First-principles data

At the r²SCAN level, ScHfCuGa (F-43m) shows a shear modulus G of 44.2 GPa, a Young modulus of 117 GPa, a Poisson's ratio ν of 0.33, a D_calc of 8.42 g/cm^3, an inverse volume compressibility of 112 GPa and a universal anisotropy of 1.6.